hexagonal Ru [No. 194], defect pair of copper and off-center fluorine, each replacing one ruthenium atom,, separated by 2.19 Å, their lattice sites by 2.71 Å, 3 host atoms adjacent to both, 3 Ru around F, 96-site supercell by r²SCAN → shortest F-Ru distance 2.24 Å, displacement of F off the lattice site 0.77 Å